L12 InMg3 in Pm-3m, No. 221, (211) slab by DFT (r2SCAN) => surface formation energy 0.73 J m⁻²
GaNb3Si in Cmmm, No. 65, (201) slab by DFT (r2SCAN) => surface formation energy 2.47 J m⁻²
AlCo2Fe2 in I4/mmm, No. 139, (110) slab by DFT (r2SCAN) => surface formation energy 2.36 J m⁻²
V2Ni2PbO8 in I41cd, No. 110, (301) slab by r2SCAN+U => surface formation energy 0.98 J m⁻²
half-Heusler BiPtLa, (100) slab by r2SCAN+rVV10 => surface formation energy 1.04 J m⁻²
IrCo in P-6m2, No. 187, (10-11) slab by DFT (r2SCAN) => surface formation energy 2.59 J m⁻²
Nb4Ba3O12 in Im-3m, No. 229, (310) slab by DFT (r2SCAN) => surface formation energy 1.23 J m⁻²
V2ZnO6 in C2/m, No. 12, (100) slab by DFT (r2SCAN) => surface formation energy 0.68 J m⁻²
CuLa in Pnma, No. 62, (210) slab by DFT (r2SCAN) => surface formation energy 0.93 J m⁻²
Sr16LuRh7Ta8O48 in I4/m, (110) surface by DFT (r2SCAN) => surface formation energy 1.34 J m⁻²
In3Ag4Na2 in P-3m1, No. 164, (0001) slab by DFT (r2SCAN) => surface formation energy 0.45 J m⁻²
Zr4PtGa in I422, (112) surface by DFT (r2SCAN) => surface formation energy 1.78 J m⁻²
BeRu3V2 in P4/mmm, No. 123, (110) slab by DFT (r2SCAN) => surface formation energy 2.80 J m⁻²
Zr2O in P312, No. 149, (11-23) slab by DFT (r2SCAN) => surface formation energy 1.82 J m⁻²
BiRh3H in Pm-3m, No. 221, (211) slab by DFT (r2SCAN) => surface formation energy 1.50 J m⁻²
Ba2PbAs2O8 in R-3m, No. 166, (0001) slab by DFT (r2SCAN) => surface formation energy 0.50 J m⁻²
Mn2Ga2Si in P-3m1, (11-21) surface by DFT (r2SCAN) => surface formation energy 1.28 J m⁻²
PdSe in P42/mbc, (210) surface by DFT (r2SCAN) => surface formation energy 0.72 J m⁻²
Al3Pd2Sm in P6/mmm, No. 191, (11-20) slab by DFT (r2SCAN) => surface formation energy 1.58 J m⁻²
Ni4Si5 in P63/mmc, No. 194, (20-21) slab, spin polarization neglected by DFT (r2SCAN) (remark: perhaps lowered by a distortion) => surface formation energy 1.60 J m⁻²
AsS2 in C2/m, No. 12, (11-5) slab by r2SCAN+rVV10 (remark: perhaps lowered by a distortion) => surface formation energy 0.31 J m⁻²
Cu3AlS4 in I-42m, (112) surface by DFT (r2SCAN) => surface formation energy 0.63 J m⁻²
Be9Nb2Ta in R-3m, No. 166, (10-11) slab by DFT (r2SCAN) => surface formation energy 3.01 J m⁻²
Y3Mg2Os in Cmmm, (110) surface by DFT (r2SCAN) => surface formation energy 1.09 J m⁻²